Simulation summary

Within r2SCAN, an electron trapped by its own lattice distortion in karrooite (MgTi2O5) is found to have an E_trap of 0.24 eV, a level position below the CBM of 0.90 eV and a distortion energy E_dist of 0.66 eV.
Within r2SCAN, an electron trapped by its own lattice distortion in Al2Si2O7 (C2/m) (remark: The perfect crystal gains by a distortion that a defect or a carrier set off in another calculation, so it is probably unstable at 0 K, and these numbers are for the undistorted form) is found to have an E_trap of 0.16 eV, a level position below the CBM of 3.61 eV and a distortion energy E_dist of 3.45 eV.
A self-localized hole in Mg2HgS3 (Fdd2) was studied in r2SCAN, where its E_trap equals 0.10 eV, its height of the level above the top of the valence band equals 1.16 eV and its distortion energy E_dist equals 1.06 eV.
A self-trapped electron in Tl2TeO3 (P21/c) was studied in r2SCAN+rVV10 (remark: no self-trapped carrier was found), where its E_trap equals 0.00 eV.
Within r2SCAN, an electron trapped by its own lattice distortion in Na6MgS4 (P6_3mc) (remark: no self-trapped carrier was found) is found to have an E_trap of 0.00 eV.
Within r2SCAN, an electron trapped by its own lattice distortion in KPt2S3 (R-3m) (remark: no self-trapped carrier was found) is found to have an E_trap of 0.00 eV.
An electron trapped by its own lattice distortion in Ca3Ga2P4 (C2/c) was studied in r2SCAN (remark: no self-trapped carrier was found), where its E_trap equals 0.00 eV.
An electron trapped by its own lattice distortion in Cu2MgSiSeS3 (Cm) was studied in r2SCAN (remark: no self-trapped carrier was found), where its E_trap equals 0.00 eV.